Calculated properties

According to r2SCAN, MgFeSi2N4 (space group P2_1, No. 4) has a shear modulus of elasticity of 107 GPa and a Young modulus of 272 GPa.